Calculated properties

- Ga2PSb (R3m): DFT (r2SCAN) length of lattice vector a 4.099 Å, unit-cell edge length c 20.16 Å, volumetric mass density 4.963 g cm⁻³, average nearest-neighbour interatomic distance 2.438 Å
- AlGaIn2O6 (R3), biaxially strained by +2.4% in the (0001) plane: DFT (LDA) calculated minimum direct band gap 1.893 eV